Calculations on the dissociation of adsorbed SiH₂I into adsorbed SiHI and H on the Co/Si-terminated CoSi₂(110) surface with rev-vdW-DF2 (remark: not checked against measurements) yield an energy change of the surface reaction, each species adsorbed on its own of 0.00 eV. Calculations on CoSi in amorphous form (melt-quenched, ferromagnetic initial moments, static lattice) with r2SCAN + Kubo-Greenwood on PBEsol geometries (remark: the same calculation in PBEsol missed its lab check on glasses; the true value may be far higher, owing to localization; this functional tends to overestimate metals' moments; a learned potential made the glass) yield a ρ0 of the parallel-spin channel alone, relative to the starting moments of 550 μΩ·cm and a ρ0↓ with ↓ antiparallel to the starting moments of 1100 μΩ·cm. Calculations on K_i in amorphous W₅₀Si₂₀N₃₀ (largest interstitial voids as initial sites, relaxed, arithmetic mean over sites) with RPBE on r2SCAN geometries (remark: not checked against measurements; a learned potential made the glass) yield a solution energy with bulk potassium as the reference state of 3.17 eV. With r2SCAN+rVV10, we obtain for antipolar orthorhombic (Pbca) ZrO2 with La on 6.25% of the cation sites and V on 6.25% of the cation sites (stress-free, one quasi-random Zr28La2V2O64 cell) a Bader charge of La (average) of 2.15 e, a Bader charge of Zr (average) of 2.68 e, a Bader charge of V (average) of 2.34 e and a Bader charge of O (average) of -1.31 e. Calculations on RuCl2(CO)3 adsorbed on Ru(0001) precovered with 12.6 Si per nm² (1.59 nm² cell) with RPBE//rev-vdW-DF2 (remark: the same calculation in rev-vdW-DF2 missed its lab check on clean surfaces; the surface itself rearranges; an adsorbed state may be short-lived; it may split as it lands; the layer has a lower arrangement that the search missed; the search may have missed a lower arrangement of the layer) yield a ΔE_ads (negative for stable adsorption) of -1.55 eV. Calculations on the band of the antisymmetric Mo-Cl stretch of Cl bonded to Mo (2 modes per cell) at the reacting site before the step O-MoCl4* + H2O → O-MoCl3(OH)* + HCl (earlier: MoCl5 binds at O-H and loses Cl as HCl) on hydroxylated α-Al₂O₃(0001) (15.3 bridging OH/nm²) (computational cell 1.4 nm² in area) with rev-vdW-DF2 yield an average interatomic distance in the bonds that stretch of 2.335 Å. Calculations on a substitutional hafnium impurity at the lanthanum site (Hf_La) in A-lanthanum(III) oxide (M_tot = 0 μ_B at q = +1, M_tot = 1 μ_B at q = 0, metastable state at q = +1) with DFT-HSE06 (remark: a lower state was found; one charge is never the lowest (negative U)) yield a mass-weighted displacement ΔQ between charge states +1 and 0 of 2.90 amu^½ Å and a max. atomic displacement, +1/0 of 0.11 Å. With DFT-HSE06, we obtain for a tin–hydrogen defect pair (Sn_Hf–Hᵢ) in m-hafnium dioxide (M_tot = 1 μ_B at q = 0, M_tot = 0 μ_B at q = -1, metastable state at q = 0) (remark: one charge is never the lowest (negative U); it has rearranged away from the named sites; one vibration describes it poorly; such barriers missed their lab check, and real ones can be far lower) a classical activation energy for electron capture at charge 0, from the CC diagram of 0.33 eV and a nonradiative electron capture barrier in the Marcus approximation, charge state 0 before capture of 0.26 eV. Calculations on the reaction AlH3(N(CH3)3)* → AlH2(N(CH3)3)* + H* on Al-terminated θ-CuAl2(001) precovered with 2.2 Me-amd per nm² (1.83 nm² cell, Me-amd: N,N'-dimethylacetamidinate) with r2SCAN+rVV10//rev-vdW-DF2 (remark: the same calculation in rev-vdW-DF2 missed its lab check on clean surfaces' barriers; the layer has a lower arrangement that the search missed; the layer rearranges into a higher form than its reference, and a lower one may exist; the clean surface's cell may differ in width) yield a ΔΔE_TS (covered − clean, each vs. gas phase) of 0.78 eV. Calculations on the encounter complex for gas-phase conversion of NbH₃F₂ and AlH₃ into NbH₄F and AlH₂F by ligand exchange (singlet state) with ωB97X-D3(BJ) yield a S − ΣS(free reactants) at 298 K, 1 bar of -146.4 J/(mol K), a r_Nb–Al (extra reactant–reactant bond) of 2.80 Å, a MBO(Nb–Al) for the additional bond between reactants 1 and 2 of 0.52, a r_H–Al (extra reactant–reactant bond) of 1.70 Å, a MBO(H–Al) for the additional bond between reactants 1 and 2 of 0.45 and an overall charge on the first reactant's atoms by Hirshfeld (stockholder) partitioning of 0.08 e. Calculations on an In atom (bonded to 5 O at 2.04 to 2.18 Å) in amorphous In-Zn-O with In:Zn = 2:1 (undefected host, quenched structure no. 4) with DFT-r2SCAN (remark: such values missed their lab check, which had only other elements; a learned potential made the glass) yield a ¹¹⁵In quadrupolar coupling constant C_Q of 282 MHz and a ηQ of 0.58. Calculations on O interstitial near the amorphous HfO₂/amorphous InGaZn₄O₇ interface (in a-HfO₂, 1.6 Å from interface 2, bonded to 1 O when q = +2 and to 1 Hf + 1 In + 2 Zn when q = -2) with HISS (remark: one site in one model; shallow levels aren't counted; the defect moves or rebonds away from this site; its depth differs with its charge) yield a stable charge state q at EF = EV (amorphous InGaZn₄O₇) of 2 e and a stable defect charge for the Fermi level at the bottom of the conduction band of amorphous InGaZn₄O₇ of -2 e. With DD-PBE0, we obtain for interstitial H in amorphous In-Ga-Sn oxide (In:Ga:Sn = 4:1:1) (155-atom sample no. 6) (remark: a learned potential made the glass; the activation energy is too high, to judge by measurements on In-Ga-Zn oxides) a long-range diffusion barrier relative to the most stable site, q = +1 of 1.54 eV. Calculations on H interstitial near the interface between HfO₂ and Ga-terminated GaAs(001) (0.1 Å into the amorphous HfO2 from interface 2, the lower cation-terminated (001) face of GaAs against HfO2, bonded to 1 O at charge +1, bonded to 1 Ga + 1 Hf at charge -1) with TASK (remark: one site in one model; the same calculation in HSE06 missed its lab check) yield a +1/-1 CTL relative to the GaAs VBM of 0.89 eV. With BEEF-vdW on rescaled rev-vdW-DF2 geometries, we obtain for Mg substituting for one Mo atom at a depth of 4.6 Å in Si-terminated hexagonal MoSi₂(101̄1) (remark: the same calculation in rev-vdW-DF2 missed its lab check on pure metals) a ΔE_sub (Mg from Mg(s), Mo to Mo(s)) of 2.74 eV. Calculations on gaseous SiH2ClI (name: chloroiodosilane) with binary-encounter-Bethe (BEB) theory on G0W0 levels//ωB97X-D3(BJ) (remark: not checked against measurements) yield an electron energy at the ionization cross section maximum of 60 eV.